Simulation summary

Calculations on Cu2MgSiS4 in Pmn21 with r²SCAN yield a cohesion energy of 4.09 eV per atom.

Calculations on rock-salt LaN in Fm-3m with r²SCAN yield a cohesion energy of 5.88 eV per atom. As measured, it has a cohesive energy of 1205 kJ/mol (heats of formation).

Calculations on tetragonal barium dioxide in I4/mmm with r²SCAN+rVV10 yield a cohesion energy of 4.81 eV per atom.

Calculations on Heusler Co2TiSi (on the r2SCAN structure) with RPA yield a cohesion energy of 4.92 eV per atom.

Calculations on zinc-blende ZnTe with r²SCAN yield a cohesion energy of 2.44 eV per atom. When it is measured, the cohesive energy is 109 kcal/mol.

Calculations on Na2In2GeSe6 in Cc with r²SCAN yield a cohesion energy of 3.21 eV per atom.

With r²SCAN+rVV10, we obtain for SrM (SrFe12O19) in P63/mmc a cohesion energy of 5.43 eV per atom.

With r²SCAN, we obtain for Heusler Ni2HfAl a cohesion energy of 5.47 eV per atom.

Calculations on D024 TiNi3 (on the r2SCAN structure) with RPA yield a cohesion energy of 4.77 eV per atom.

With r²SCAN, we obtain for half-Heusler HfPdSn in F-43m a cohesion energy of 5.36 eV per atom.

With r²SCAN, we obtain for cubic tantalum(III) nitride a cohesion energy of 7.33 eV per atom. Measurements on TaN (hexagonal, P-62m) find a cohesive energy of 7.8 eV per atom (atomization enthalpy at 298 K, thermochemical cycle).

With r²SCAN, we obtain for GdFe3(BO3)4 in R32 a cohesion energy of 6.22 eV per atom.

With r²SCAN, we obtain for trirutile-type magnesium ditantalate a cohesion energy of 6.99 eV per atom.

Calculations on CsOH in Cmc21 (on the r2SCAN structure) with diffusion Monte Carlo yield a cohesion energy of 3.37 eV per atom.

With r²SCAN+rVV10, we obtain for orthorhombic calcium metagermanate perovskite a cohesion energy of 5.52 eV per atom.

With r²SCAN, we obtain for Mo2N in I41/amd a cohesion energy of 5.66 eV per atom.